Calculated properties

Compound	Case	Functional	Remark	Log10 of the net rate per site in s⁻¹, ignoring competing reactions (150 °C)	Log10 of the net rate per site in s⁻¹, ignoring competing reactions (250 °C)	Log10 of the net rate per site in s⁻¹, ignoring competing reactions (350 °C)
clean copper (111) surface	reaction HfCl4 → HfCl3* + Cl* at a full inhibitor layer of butylsilane (bound by SiH3(nBu) → SiC4H11* + ½ H2; 6.1 per nm²), 1.48 nm² supercell, gas pressure 10 Pa	transition-state theory on optB88-vdW//r²SCAN+rVV10	not checked against measurements; a surface atom is drawn up, over an unknown barrier; from a constrained structure, not a true saddle; the final products' energy is unknown; with estimated vibrations	-52.7	-42.6	-35.7